{"formula": "zincblende boron monophosphide", "case": "point defect As_B, q = +2", "xc": "HSE", "remark": "from a small supercell, whose images affect the defect strongly", "As self-force constant (same in all directions) [eV/Å²]": 23.2}
{"formula": "IGZO", "sg": "R3m", "case": "point defect As_Ga, ordered host, defect in charge state +2", "xc": "r²SCAN", "smallest eigenvalue of the on-site force-constant matrix of As [eV/Å²]": 30.3, "on-site force constant of As along the intermediate principal axis [eV/Å²]": 41.9, "on-site force constant of As along the stiffest direction [eV/Å²]": 41.9}